A (110)-cut slab of Ga1 In1 La1 Y1 (ca. 8 Å thick, outermost indium exchanged for thallium) was studied in DFT-r2SCAN, where its WF equals 3.58 eV.
The (110) surface of Ta5Mo3 (space group P4/mmm) (4.5 Å film) was studied in DFT-r2SCAN, where its WF equals 4.59 eV.
A (11-20)-cut slab of Ge2 Sn2 Sr1 (roughly 10 angstroms thick, using the ordered phase's crystallographic axes) was studied in SOGGA, where its WF equals 3.77 eV.
Within HSE12s, the (110) surface of Al1 Cu1 Ni2 (space group Pmmm) (thickness t = 4.1 Å) is found to have a WF of 4.59 eV.
The (110) surface of Mg1 Rh1 Ru1 Si1 (space group F-43m) (thickness t = 8.4 Å) was studied in DFT-PBEsol, where its WF equals 4.35 eV.
The (010) surface of As1 Sc3 Te1 (space group P21/m) (thickness t = 7.9 Å) was studied in DFT (LDA), where its WF equals 3.35 eV.
Within DFT-HSE06, the (11-20) surface of Cd2 Th1 (space group P6/mmm) (thickness t = 10.0 Å) is found to have a WF of 3.94 eV.
Within optB88-vdW, the (110) surface of Ag1 Ru1 Sc1 Y1 (space group P4mm) (thickness t = 11.7 Å) is found to have a WF of 3.17 eV.
Within DFT-HSE06, the (11-20) surface of C1 Mg1 Ti2 (space group P63/mmc) (thickness t = 7.7 Å) is found to have a WF of 3.52 eV.
Within DFT-r2SCAN, the (0001) surface of Sn2 Ta1 (space group P6422) (thickness t = 9.8 Å) is found to have a WF of 4.30 eV.
Within DFT-PBEsol, the (001) surface of Pd4As (space group P-421c) (5.7 Å film) is found to have a WF of 4.70 eV.
The (11-20) surface of Hf3 Rh1 S6 (space group R-3) (thickness t = 12.1 Å) was studied in DFT-HSE06, where its WF equals 4.94 eV.
Within optB88-vdW, a freestanding sheet of Hf1 Se2 Ta1 Te2 (space group P2/m) (1 monolayer) is found to have a WF of 4.73 eV.
Within DFT-r2SCAN, the (11-20) surface of Ir3RhCo4 (space group R3m) (6.6 Å film) is found to have a WF of 4.55 eV.
Within DFT-HSE06, the (101) surface of Ti1 Zn3 Zr2 (space group P4/mmm) (thickness t = 6.1 Å) is found to have a WF of 3.68 eV.
Nickel substituting for cobalt (NiCo) in a sheet of Co1 O2 (1 in every 12 substituted) was studied in BEEF-vdW, where its WF equals 8.07 eV.
The (110) surface of monoclinic V6C5 (space group C2/m) (thickness t = 12.5 Å) was studied in DFT-HSE06, where its WF equals 3.31 eV.
A (100)-cut slab of Nb3 Ru5 Ti2 (around 13 Å thick, {211} surface in the parent cubic setting, substitutional Al on the outermost Ru sites) was studied in DFT-HSE06, where its WF equals 4.34 eV.
Within r²SCAN+rVV10, the (001) surface of Ni1 Si1 W1 (space group Pnma) (thickness t = 13.9 Å) is found to have a WF of 4.61 eV.
Within DFT-PBEsol, the (100) surface of La2 Pd2 Pt1 (space group Immm) (thickness t = 12.4 Å) is found to have a WF of 3.30 eV.
Within HISS, the (100) surface of La2Y2Ge2O (space group I4/mmm) (11.3 Å film) is found to have a WF of 3.07 eV.
Within DFT-PBEsol, the (100) surface of CaZn2Al2 (space group I4/mmm) (6.1 Å film) is found to have a WF of 3.90 eV.
The (100) surface of Ag2 Rh1 Zn5 (space group I4/mmm) (thickness t = 3.9 Å) was studied in DFT-HSE06, where its WF equals 3.92 eV.
The (001) surface of As1 Ga2 Sb1 (space group P21) (thickness t = 10.9 Å) was studied in DFT-r2SCAN, where its WF equals 3.94 eV.